DFT results

- monoclinic NiV₅ (P2/m), +1.5% biaxial strain in the (001) plane: GGA-PBEsol (remark: doubtful: it relaxed to a cell whose proportions differ from the given one's by over 8%) volume 13 A^3/atom
- KLi2VO4 (I-42m), at 2.5 GPa: GGA-PBEsol lowest zone-centre optic mode frequency (negative when imaginary) 163.8 cm-1, one-third of the trace of the high-frequency dielectric tensor 3.318, static refractive index n(0) averaged over directions 1.822, birefringence Δn (ne − no) 0.043
- HfAuNiCu (Pmmm): LDA (VWN) DOS within ~0.2 eV of EF 1.043 states/eV per atom, mean carrier speed at the Fermi energy 2.726 10⁵ m/s
- tetragonal BSi₂Sb (I4̄2d): optB88-vdW DOS within ~0.2 eV of EF 0.060 states/eV per atom
- triclinic CaCl₄ (P1̄), on the lattice of SrCl4: r²SCAN (remark: without LO-TO splitting) highest Γ-point phonon frequency 378 cm-1
- tetragonal BiMgRb (P4/nmm): mBEEF volume 36 A^3/atom
- LaTiBiO6 (P312): GGA-PBEsol (remark: doubtful: two programs disagree under PBEsol) hole eff. mass (directional harmonic avg.) 3.916 mₑ
- tetragonal SnLa₄P (P4/mmm): MS2 E_form -0.7 eV/atom
- orthorhombic GaInScMg (Pmmm): HSE12s volume 20 A^3/atom
- monoclinic Pb₅MgSSe₅ (P2/m), +4.5% biaxial strain in the (001) plane, other dimensions held: HSE average nearest-neighbor distance 2.933 Å, shortest S–X distance (X in the first shell) 2.869 Å, longest S bond length in the first coordination shell 3.164 Å
- hexagonal Pt₅Mo (P6̄2m): AM05 DOS within ~0.2 eV of EF 1.204 states/eV per atom
- orthorhombic NiIrMnTa (Pmmm), on the lattice of VMnIrNi: DFT-LDA magnetization M 0.3 Bohr magnetons per atom